Calculations on Sr2HfO4 (Pbam) with r²SCAN yield an electron occupation of the 5d subshell per hafnium atom of 1.7, an occupied Hf 5d band center relative to the valence band maximum of -2.48 eV, an electron occupation of the 2p subshell per oxygen atom of 5.2 and an occupied O 2p band center relative to the valence band maximum of -1.49 eV.

With r²SCAN, we obtain for Fe₄Ru₈GaSi₃ (R3̄m, rhombohedral) an electron occupation of the 4p subshell per gallium atom of 2.4, an occupied Ga 4p band center relative to the Fermi level of -3.87 eV, an electron occupation of the 3p subshell per silicon atom of 2.8 and an occupied Si 3p band center relative to the Fermi level of -4.65 eV.

Calculations on Sr₂Zn₄GaSn₃ (P4̄m2, tetragonal) with r²SCAN yield an electron occupation of the 3d subshell per zinc atom of 10, an occupied Zn 3d band center relative to the Fermi level of -7.71 eV, an electron occupation of the 4s subshell per gallium atom of 1.6, an occupied Ga 4s band center relative to the Fermi level of -5.78 eV, an electron occupation of the 4p subshell per gallium atom of 2.8 and an occupied Ga 4p band center relative to the Fermi level of -2.80 eV.

Calculations on Pd5AgS (P4/mmm) with r²SCAN yield an electron occupation of the 4d subshell per palladium atom of 9.3, an occupied Pd 4d band center relative to the Fermi level of -2.56 eV, an electron occupation of the 4d subshell per silver atom of 9.8, an occupied Ag 4d band center relative to the Fermi level of -3.96 eV, an electron occupation of the 3p subshell per sulfur atom of 4.2 and an occupied S 3p band center relative to the Fermi level of -6.29 eV.